At the LDA level, cubic Al1 In1 Pt1 (F4̄3m, cubic) (biaxially strained by +3.6% in the (001) plane) (remark: without LO-TO splitting) shows a highest optical phonon frequency at Γ of 254 cm-1. At the PBEsol level, MgHgSeTe (R3m) (remark: without LO-TO splitting) shows a highest optical phonon frequency at Γ of 248 cm-1. At the PET-OMat-S (machine-learned potential) level, rhombohedral C5 Si4 Sn1 (R3m, rhombohedral) (remark: without LO-TO splitting) shows a highest optical phonon frequency at Γ of 906 cm-1. According to PET-OMat-S (machine-learned potential), Pt3Zn2Al (P4/mmm) (remark: without LO-TO splitting) has a highest optical phonon frequency at Γ of 336 cm-1. At the SCAN level, rock salt hafnium(IV) carbide (Fm3̄m, cubic) (remark: without LO-TO splitting) shows a highest optical phonon frequency at Γ of 421 cm-1. At the PBEsol level, a 2D form of Ge1 Sn1 Te2 (in-plane strain: +4%, biaxial) (remark: without LO-TO splitting) shows a highest optical phonon frequency at Γ of 190 cm-1. At the PBEsol level, YSc2InN4 (P2/m) (+1.5% shear strain between [100] and [010]) (remark: without LO-TO splitting) shows a highest optical phonon frequency at Γ of 612 cm-1. At the MACE-MPA-0 (machine-learned potential) level, a 2D form of Hf1 S1 Te1 (in-plane strain: -0.5%, biaxial) (remark: without LO-TO splitting) shows a highest optical phonon frequency at Γ of 268 cm-1. At the PBEsol level, tetragonal Al1 B1 P2 (P4̄m2, tetragonal) (remark: without LO-TO splitting) shows a highest optical phonon frequency at Γ of 666 cm-1. According to r²SCAN, trigonal Cu2 Ga1 In1 O4 (P3̄m1, trigonal) (remark: without LO-TO splitting) has a highest optical phonon frequency at Γ of 740 cm-1. At the LDA level, tetragonal Al1 Ga1 Ti2 (P4/mmm, tetragonal) (biaxially strained by +0.75% in the (001) plane) (remark: without LO-TO splitting) shows a highest optical phonon frequency at Γ of 312 cm-1. At the rev-vdW-DF2 level, cooperite (platinous sulfide) (biaxially strained by -1.5% in the (100) plane) (remark: without LO-TO splitting) shows a highest optical phonon frequency at Γ of 489 cm-1.